formula, space group, system, functional, remark, theoretical Eg [eV], measured
Mg6SSe5, Cm, -, PBE0, -, 4.27, -
AlB2N2P, Imm2, -, PBE+D3(BJ), -, 0.00, -
HgPNI2, Amm2, at 1 GPa, HSE06@PBE, -, 1.76, -
3C-SiC, F-43m, +4.5% biaxial strain in the (001) plane, PBE+D3, -, 0.69, "unstrained SiC (β, sphalerite, F-43m): band gap = 2.3 eV (298 K)"
ordered KAlS0.5Se1.5, P3m1, -, vdW-DF2, -, 0.00, -
SnMgSiGeN4, Cm, -1% biaxial strain in the (001) plane, r2SCAN, -, 1.27, -
SnO2, P42/nmc, -, WC, -, 0.99, SnO2 (P42/mnm): band gap = 3.5 eV (n-type electrode)
HgTe, F-43m, -, HSE06+D3(BJ), -, 0.00, band gap = 0.0 eV (300 K)
ordered In0.5Ga0.5P0.5As0.5, R3m, -1.2% biaxial strain in the (0001) plane, HSE06, -, 0.92, -
monoclinic AlNbO4, C2/m, +3% biaxial strain in the (100) plane, HSE06@PBE, -, 5.38, -
BiSb5Se9, -, "2D form, +1.6% uniaxial strain in its plane, at right angles to a shortest lattice vector", PBEsol, "doubtful: the k-points may have missed a band edge, or a crossing of bands", 0.43, -
TiSnSe4, P3m1, +0.75% uniaxial strain along [0001], PBE+D3(BJ), -, 0.00, -